First-principles data

RPBE//rev-vdW-DF2 predicts that CF$_{3}$C(O)O* → CF$_{3}$* + CO$_{2}$* on Rh(111) has an activation barrier relative to the adsorbed reactant of 2.25 eV. r²SCAN+rVV10 predicts that a shorted capacitor of wurtzite GaN (0001) between N-ended HfN(111) electrodes (8 cation planes thick, rock-salt HfN strained to fit the film, abrupt single-domain model, at the interface that the polarization points away from) (remark: not checked against measurements; an electrode reconstructed) has an interface distance d from the film's terminal cations to the electrode's first atomic layer of 3.39 Å, a buckling of the first electrode layer of 0.00 Å, a Bader charge per unit area of the electrode half nearer the interface of 4.92 e/nm², a mean QTAIM charge of the outermost N atoms in the film of -1.66 e and a max. height of film N above the film's terminating cation layer of 0.66 Å. transition-state theory on r²SCAN+rVV10 predicts that the reaction Ru(tmm)(CO)3 → Ru(tmm)(CO)2* + CO (Ru(tmm)(CO)3 = tricarbonyl(trimethylenemethane)ruthenium) at a full inhibitor layer of (tert-butyl)(dimethylamino)dimethylsilane (bound by SiMe2(tBu)(NMe2) + H* → SiC6H15* + C2H7N; 2.1 per nm²) on amorphous SiO$_{2}$ surface bearing 4.1 OH groups per nm² (A = 1.45 nm², P = 10 Pa) (remark: not checked against measurements; from a constrained structure, not a true saddle; one patch of a glass that a learned potential made; the slab has a lower form; with estimated vibrations) has an Arrhenius activation energy of the reaction from the adsorbed state at 250 °C of 2.17 eV, a log₁₀ of the Arrhenius prefactor for the surface reaction starting from the adsorbed state, in s⁻¹, at 250 °C of 11.9, a log10 of the surface reaction rate constant relative to the adsorbed state, k in s⁻¹, T = 250 °C of -9.0, a log10 k$_{r}$ (reverse reaction, k$_{r}$ in s⁻¹) at 250 °C of 12.6 and a log10 of the reaction probability at 250 °C of -21.3. RPBE//rev-vdW-DF2 predicts that the reaction Ru(acac)* + O* → Ru* + CH3C(O)2CHC(CH3)O* on Ru(10-11) (acac: acetylacetonate) (remark: this method puts whole depositions too far uphill; close to its periodic image, so may depend on the cell's size) has a reaction energy relative to isolated adsorbed species, without coadsorbate interactions of 0.82 eV. transition-state theory on r²SCAN+rVV10 gives the reaction Si2H6(g) → Si2H5* + H* (dissociative adsorption) at the two atoms of one dimer (bare Si and bare Si) on clean Si(001)-2×1, with one C atom just under the site (2.36 nm² cell) (remark: this method missed its lab check on barriers) a log10 of the rate coefficient in s⁻¹ for crossing the barrier out of the adsorbed state at 800 °C of 10.8 and a log10 of the rate coefficient in s⁻¹ for crossing the barrier out of the adsorbed state at 1000 °C of 10.9. r²SCAN gives the $\mathrm{Se_{Si}}$-$\mathrm{O_{i}}$ complex in silicon (charge +2, Cs symmetry, local vibrational mode: the highest of 2, an asymmetric Si-O-Si stretch) a kinetic energy distribution (KED) fraction for the O atom in the defect of 0.79, a kinetic energy distribution (KED) fraction for one silicon atom 1.59 Å from the defect's oxygen of 0.14, a kinetic energy distribution (KED) fraction for one silicon atom 1.64 Å from the defect's oxygen of 0.07 and an angle between ⟨111⟩ and the displacement of the defect O atom of 4 degrees. B2GP-PLYP-D3(BJ)//ωB97X-D3(BJ) predicts that gaseous InH2F (name: fluorodihydridoindium) (remark: not checked against measurements) has an ionization energy without geometry relaxation of 11.36 eV, an adiabatic ionization energy (AIE) including structural rearrangement of the cation of 8.08 eV, an electron affinity (vertical) of 0.26 eV, an EA_adiab of 0.82 eV and a vertical electron detachment energy of the anion of 1.72 eV. r²SCAN predicts that a Zn atom (bonded to 3 O and 1 H; to 3 O without the defect; 1.73 Å from the defect) at interstitial H (charge -1; as H on metal; nearest metals Ga at 1.7 Å, Zn at 1.7 Å, Zn at 3.4 Å, In at 3.6 Å and Zn at 3.6 Å) in amorphous InGaZnO4 of low density (4.75 g/cm³) (remark: not checked against measurements; a learned potential made the glass; usually not the lowest form at this charge; without the cell's charged background, about 0.2 eV higher per unit of positive charge; with the core hole its sign may differ) has a Zn 1s binding energy shift in the initial-state approximation, relative to the Zn mean in the pristine film of -0.04 eV and an initial-state contribution to the Zn 1s binding energy shift, referenced to the same atom with no defect present of -0.85 eV. rev-vdW-DF2 gives TiCl* → Ti* + Cl* on the Si-terminated C49-TiSi$_{2}$(021) surface (a < c < b) (remark: this method puts whole depositions too far uphill) a reaction energy relative to isolated adsorbed species, without coadsorbate interactions of 0.67 eV. PBE0-D3(BJ)//ωB97X-D3(BJ) gives the gas-phase dissociative ionization e⁻ + AlHMe → AlMe⁺ + H + 2 e⁻ (remark: not checked against measurements) a thermochemical threshold E$_{th}$(0 K) of 9.65 eV. r²SCAN-D4//ωB97X-D3(BJ) predicts that electron attachment to an isolated PH$_{2}$(CF$_{3}$) molecule with dissociation into neutral PH$_{2}$ and the CF$_{3}$⁻ anion (remark: not checked against measurements) has a thermochemical threshold E$_{th}$(0 K) of 1.31 eV. HSE gives niobium indium carbide MAX phase (r2SCAN-relaxed structure) an average carrier speed at the Fermi level of 6.31 ×10⁵ m/s.